HSE gives ordered BaSr$_{1.5}$Ca$_{0.5}$B$_{2}$O$_{6}$ (P2/m) a computed E$_{g}$^dir of 5.35 eV, a mass per unit volume of 4.49 g/cm3 and a formation energy with respect to competing phases of 29 meV/atom.

r²SCAN gives non-modulated tetragonal Ni$_{2}$FeGa a formation enthalpy of -0.23 eV atom⁻¹.

GGA-PBEsol gives a (105)-oriented surface of alpha-WB an E$_{surf}$ of 3.15 J/m^2.

r²SCAN predicts that a (312)-oriented surface of Nb$_{2}$B (I4/mcm) has a work function Φ of 3.82 eV.

r2SCAN+rVV10 gives CdZn$_{2}$O$_{3}$ (R3m) a mass per unit volume of 6.49 g/cm3, a formation energy with respect to competing phases of 86 meV/atom and an E$_{coh}$ per atom of 3.67 eV atom⁻¹.

r²SCAN gives RbBO$_{2}$ (R-3c) an incompressibility of 32 GPa.

r²SCAN predicts that Mg6Pd5HfBr36 (P321) has a net spin moment of 0.00 μB/atom.

r²SCAN predicts that Mo$_{2}$ReSi$_{6}$ (Fmmm) has a net spin moment of 0.00 μB/atom.

r²SCAN predicts that Li$_{2}$Cu$_{2}$SiTe$_{3}$Se (Pnma) has a shear modulus of 22 GPa and an E of 55 GPa.

rev-vdW-DF2 predicts that PtRhSe2ICl (P-1, #2) has a net spin moment of 0.00 μB/atom.

r2SCAN+rVV10 predicts that CdGa$_{4}$Sb$_{4}$Se (R3m) has a net spin moment of 0.00 μB/atom.

r²SCAN gives the (0001) surface of Ba2BiRuO6 (P63/mmc) (remark: perhaps lowered by a distortion) an E$_{surf}$ of 0.57 J/m^2.

HSE06, as a correction to r2SCAN+rVV10 gives a (001)-oriented surface of V$_{2}$O$_{5}$·3H$_{2}$O (C2) an ionization energy (HSE06) of 10.32 eV.

r²SCAN gives a (001)-oriented surface of ZrCo$_{2}$Al$_{5}$ (I4/mmm) an E$_{surf}$ of 1.77 J/m^2.

r2SCAN+rVV10 gives CsPrTe$_{2}$ (R-3m) a mass per unit volume of 5.24 g/cm3 and a formation energy with respect to competing phases of -104 meV/atom.

r2SCAN+U gives Mg$_{2}$FeTa$_{2}$O$_{8}$ (C2/c) a mass per unit volume of 6.74 g/cm3 and a formation energy with respect to competing phases of 12 meV/atom.

r²SCAN predicts that the (110) surface of Ir3PtZnGa3 (P4mm) has an E$_{surf}$ of 1.27 J/m^2.

r2SCAN+rVV10 predicts that Ba$_{2}$BiGaO$_{6}$ (Fm-3m) has a formation enthalpy of -2.25 eV atom⁻¹.

r²SCAN predicts that the neutral O vacancy (V$_\text{O}$) in YCu$_{3}$Al$_{4}$O$_{12}$ (Im-3) (O-rich) has a formation enthalpy of 2.93 eV.

r²SCAN predicts that ReAu$_{5}$Bi$_{3}$Sb$_{3}$As$_{6}$ (P-3) has a formation enthalpy of 0.07 eV atom⁻¹.

r²SCAN gives ordered Hg$_{0.6}$Cd$_{0.4}$BeTe$_{2}$ (I-42d) an optical dielectric constant calculated with r2SCAN of 8.60.

r2SCAN+rVV10 predicts that Pt12AlSn8Sb3Te12 (P1) has a net spin moment of 0.00 μB/atom.

r²SCAN gives Al13O20 (C2/m) a shear modulus of 106 GPa and an E of 268 GPa.

r²SCAN gives TaW4C5 (Amm2) a mass per unit volume of 15.28 g/cm3, a formation energy with respect to competing phases of 95 meV/atom, an E$_{coh}$ per atom of 7.97 eV atom⁻¹ and a N(E$_{F}$) of 0.29 per eV per atom.